Al4SbAs3 (P-43m)
functional: PBEsol
incompressibility: 66 GPa

Cu3Au-type NaPb3
functional: PBEsol
incompressibility: 39 GPa

WSiN2 (P3m1)
functional: PBEsol
incompressibility: 299 GPa

ZrIr2Zn (Fm-3m)
functional: PBEsol
incompressibility: 226 GPa